Calculated properties

At the ωB97M-V//PBE0-D3(BJ) in PySCF level, the gas-phase reaction Al(iPr-amd)Cl2 → Al(CH3)Cl2 + CH3CH(CH3)NCNCH(CH3)CH3 (iPr-amd: N,N'-diisopropylacetamidinate) (remark: this method missed its lab check on main-group barriers; the saddle lies below the separated products; a bond opens before this saddle, over an unknown barrier) shows a ΔH‡(298 K), single step of 256.5 kJ/mol.

At the r2SCAN-D4//PBE0-D3(BJ) level, the gas-phase reaction InCl2(NHtBu) → InCl2(NH2) + Me2C=CH2 (remark: not checked against measurements) shows a one-step activation enthalpy at 298 K of 234.5 kJ/mol.

According to PW6B95-D3(BJ)//ωB97X-D3(BJ), the gas-phase silylation Si(CH3)3(N(CH3)2) + SiH4 → CH3N(CH3)Si(CH3)2SiH3 + CH4 (remark: not checked against measurements) has an enthalpy of activation at 298 K (singlet pathway, from separated reactants) of 289.6 kJ/mol.

According to r2SCAN-D4//ωB97X-D3(BJ), the gas-phase protolysis RhCp(CO)2 + CH3OH → Rh(CH3O)(CO)2 + CpH (remark: the same calculation in ωB97M-V missed its lab check on activation energies; the saddle lies below the separated products) has an enthalpy of activation at 298 K (singlet pathway, from separated reactants) of 75.8 kJ/mol.

At the CCSD(T)//PBE0-D3(BJ) level, the gas-phase reaction Al(iPr-amd)(CH3)2 → Al(CH3CH(CH2)NC(CH3)NCH(CH3)CH3)(CH3) + CH4 (iPr-amd: N,N'-diisopropylacetamidinate) (remark: the same calculation in ωB97M-V missed its lab check on main-group barriers) shows a ΔH‡(298 K), single step of 286.0 kJ/mol.

At the ωB97M-V//ωB97X-D3(BJ) level, the gas-phase ligand-exchange reaction MoO2I2 + Si2H6 → MoH(O)2I + SiH3SiH2I (remark: not checked against measurements) shows an enthalpy of activation at 298 K (singlet pathway, from separated reactants) of 109.2 kJ/mol.

At the PBE0-D3(BJ) level, the gas-phase reaction MoOF4 + H2 → Mo(O)HF3 + HF (remark: not checked against measurements) shows an enthalpy of activation at 298 K (one step, relative to separated reactants) of 155.4 kJ/mol and a ΔS‡ (298 K, 1 bar), one step, relative to separated reactants of -111 J/(mol K).

At the r2SCAN-D4//PBE0-D3(BJ) level, the gas-phase reaction HfBr4 + H2S → HfBr3(SH) + HBr (remark: not checked against measurements; the saddle lies below the separated products; the barrier from the reactants' complex may be much higher) shows an enthalpy of activation at 298 K (one step, relative to separated reactants) of 57.3 kJ/mol.

At the PBE0-D3(BJ) level, the gas-phase reaction SnBr4 + NH3 → SnBr3(NH2) + HBr (remark: not checked against measurements; the saddle lies below the separated products; the barrier from the reactants' complex may be much higher) shows an enthalpy of activation at 298 K (one step, relative to separated reactants) of 62.2 kJ/mol and a ΔS‡ (298 K, 1 bar), one step, relative to separated reactants of -129 J/(mol K).

According to ωB97M(2)//PBE0-D3(BJ), the gas-phase reaction Si(OEt)4 + H2O → Si(OH)(OEt)3 + EtOH (remark: not checked against measurements; the barrier from the reactants' complex may be much higher) has an enthalpy of activation at 298 K (one step, relative to separated reactants) of 87.7 kJ/mol.

At the CCSD(T)//PBE0-D3(BJ) level, the gas-phase reaction SnH3Br → SnH2 + HBr (remark: not checked against measurements) shows a one-step activation enthalpy at 298 K of 188.7 kJ/mol.

According to r2SCAN-D4//PBE0-D3(BJ), the gas-phase reaction ZrEt4 + NH3 → ZrEt3(NH2) + C2H6 (remark: not checked against measurements; the barrier from the reactants' complex may be much higher) has an enthalpy of activation at 298 K (one step, relative to separated reactants) of 5.6 kJ/mol.

At the ωB97M-V//ωB97X-D3(BJ) (ωB97X-V for some structures) level, the gas-phase reaction MoOF4 + SiF(OSiH3)3 → Mo(OSi(OSiH3)3)F5 (second reactant: a molecular model of a fluoride; surface modeled: silica) (remark: not checked against measurements) shows an enthalpy of activation at 298 K (singlet pathway, from separated reactants) of 117.4 kJ/mol.

At the ωB97M-V//PBE0-D3(BJ) level, the gas-phase reaction SiH4 + NH3 → SiH3(NH2) + H2 (remark: not checked against measurements; the barrier from the reactants' complex may be much higher) shows an enthalpy of activation at 298 K (one step, relative to separated reactants) of 171.7 kJ/mol, a G_TS − ΣG(separated reactants) at 298 K and 1 bar, one step of 209 kJ/mol, a G_TS − ΣG(separated reactants) at 500 K and 1 bar, one step of 235 kJ/mol and a G_TS − ΣG(separated reactants) at 700 K and 1 bar, one step of 260 kJ/mol.

At the ωB97M-V//ωB97X-D3(BJ) level, the gas-phase abstraction Pt(MeCp)(CH3)3 + CH3 → Pt(MeCp)(CH2)(CH3)2 + CH4 (remark: this method missed its lab check on activation energies) shows an enthalpy barrier at 298 K with respect to the free reactants on the doublet potential energy surface of 44.8 kJ/mol.

At the ωB97M-V//ωB97X-D3(BJ) level, the gas-phase reaction SiCl3(CH2CH2CH3) + Si(NH2)4 → SiCl2(NH2)(CH2CH2CH3) + SiCl(NH2)3 (second reactant: a molecular model of an amino group; surface modeled: silicon nitride) (remark: not checked against measurements; part of the path wasn't followed, so the barrier may be higher) shows an enthalpy of activation at 298 K (singlet pathway, from separated reactants) of 63.0 kJ/mol.